Simulation summary

* TlY2Te6 (thallium yttrium telluride) in I4/mmm, wavelength: 633, thickness: 10: DFT-r2SCAN least plasma energy over polarisations 0.23 eV, reflectance at 633 nm 55 %, plasmonic quality −ε1/ε2 at 633 nm 0.00, lightness L* 65, redness a* 23, yellowness b* -2
* Ti2Cr2CN3 in P4/mmm: DFT-r2SCAN formation energy -1.16 eV per atom
* BaAu2H (barium gold hydride) in Imm2: DFT-r2SCAN resistivity at 300 K of a square wire 8 nm wide in r2SCAN 34.1 μΩ cm
* TaBeB (tantalum beryllium boride) in P-6m2: phonons alone in PBEsol, at 300 K mean free path of electrons at 300 K 56.8 nm
* PdCu3H (palladium copper hydride) in Pm-3m: DFT-r2SCAN net magnetic moment 0.00 μB per atom
* InGeTe3 in R-3: rev-vdW-DF2 volume 31.9 Å³ per atom
* LiGaSi2N4 in Pc: DFT-r2SCAN hole mass in the heaviest direction 4.20 mₑ, holes' distance to the next band at their edge 0.01 eV, electrons' least distance to the next band, among the states near their edge 1.29 eV, holes' least distance to the next band, among the states near their edge 0.00 eV, distance from the electrons' edge to the other spin's 0.00 eV, distance from the holes' edge to the other spin's 0.00 eV
* Si3B4O12 in I-43d: DFT-r2SCAN electronic permittivity 2.17
* YCu3Ga2 in Cmmm: DFT-r2SCAN net magnetic moment 0.00 μB per atom
* Tc2Lu Laves phase: DFT-r2SCAN volume 17.6 Å³ per atom
* Ga2AlP3 (gallium aluminum phosphide) in Cmc2_1: DFT-r2SCAN density 3.52 g/cm³, energy above competing phases 11 meV/atom, cohesive energy 3.83 eV/atom
* Ca3Tl5Sb in P63/mcm: DFT-r2SCAN share of sunlight that a flat surface absorbs 29 %, plasmonic quality −ε1/ε2 at 300 nm 0.74, reflectance at 300 nm 51 %, transmittance of daylight through a film 10 nm thick 21 %, contrast of the reflectance between polarisations at 300 nm 2 points, ratio of the second-greatest to the greatest of the three principal plasma energies 0.51